MgFr₂H₄ (space group I4/mmm), neutral magnesium vacancy (V_Mg), calculated in a cell of 63 atoms by DFT-PBEsol (remark: doubtful: the moment doesn't fit the electron count, so bands are partly filled on this k-mesh) → net spin moment of the cell 1.155 μB, largest spin moment on one atom 0.238 μB
SnMn₂S₄ (space group Cmmm), bromine-on-sulfur substitution (Br_S) (5-fold site), 1/16 substitution by DFT-HSE06 (remark: doubtful) → net spin moment of the cell 0.250 μB, largest spin moment on one atom 4.475 μB
MnBaS₂O₈ (space group P321), neutral oxygen vacancy (V_O) (3-fold site), calculated in a cell of 36 atoms by BEEF-vdW → net spin moment of the cell 15 μB, largest spin moment on one atom 4.561 μB
Pd₉VHf₂ (space group P4/mmm), neutral vanadium-on-palladium antisite (site 1 of 4), calculated in a cell of 24 atoms by DFT-PBEsol (remark: doubtful) → net spin moment of the cell 1.905 μB
ilmenite-type ZnGeO₃, niobium-on-germanium substitution (Nb_Ge), 1/8 substitution by DFT-r2SCAN → net spin moment of the cell 0.926 μB, largest spin moment on one atom 0.490 μB
wolframite-type TaScO₄, gadolinium-on-scandium substitution (Gd_Sc), 1/4 substitution by HLE17 → net spin moment of the cell 7 μB, largest spin moment on one atom 6.656 μB
SiO2 (space group P6322), Be substituting for Si, 1 in 12 by DFT-HSE06 → net spin moment of the cell 2 μB
hexagonal GaYO₃ (space group P6₃cm), mercury-on-gallium substitution (Hg_Ga), 1/6 substitution by DFT-PBEsol → net spin moment of the cell 1 μB, largest spin moment on one atom 0.184 μB